According to DFT-PBEsol, Br6CrRb3 [#139] (under 4 GPa pressure) has a net magnetic moment of 0.30 μB/atom.